Calculated properties

formula & case & theory & remark & result \\
\hline
α-cristobalite SiO2(101) with 4.9 single silanols per nm² & band of the scissor of OH2 bonded to Mg (one mode per cell) at the reacting site before the step Mg-O-H* + Hf(NMe2)4 → Mg-O-Hf(NMe2)3* + HNMe2 (earlier: MgCp2 binds at O-H and loses Cp as CpH, then H2O replaces the grafted group's Cp with OH, releasing CpH), 1.6 nm² cell & r2SCAN+rVV10 & not checked against measurements; other bonds also changed, which the equation doesn't show & infrared band strength per cell for out-of-plane polarisation 13 km/mol \\
otherwise hydrogen-covered silicon (110) face & band of the symmetric Si-Cl stretch of Cl bonded to Si (mixed with the Si-Si stretch of Si bonded to three Cl and Si; the higher in wavenumber of 2 such; one mode per cell) at the reacting site after the step SiCl4(g) → SiCl3* + Cl* (at two bonded surface atoms (bare Si and bare Si)), supercell cross-section 1.3 nm² & PBEsol & not checked against measurements; the product may have lower forms; rough, from few k-points & infrared band strength per cell, summed over the two in-plane axes 4.0 km/mol \\
amorphous InGaZnO$_4$ slab bearing 6.9 OH per square nanometer of surface & band of the bend of OH bonded to Hf and In (the higher in wavenumber of 2 such; one mode per cell) at the reacting site after the step O-HfCl3* + H2O → O-HfCl2(OH)* + HCl (earlier: HfCl4 binds at O-H and loses Cl as HCl), supercell cross-section 1.2 nm² & PBEsol & not checked against measurements; one small patch, and a learned potential made the glass; other bonds also changed, which the equation doesn't show; the product may have lower forms; rough, from few k-points & infrared band strength per cell, summed over the two in-plane axes 210 km/mol \\
(0001) surface of β-Si$_3$N$_4$ bearing 6.0 NH$_2$ and 6.0 NH per square nanometer & band of the Si-H stretch of SiH bonded to two Cl and N (one mode per cell) at the reacting site after the step N-H* + SiHCl3 → N-SiHCl2* + HCl, supercell cross-section 1.5 nm² & rev-vdW-DF2 & not checked against measurements; the product may have lower forms & infrared band strength per cell for out-of-plane polarisation 0.6 km/mol \\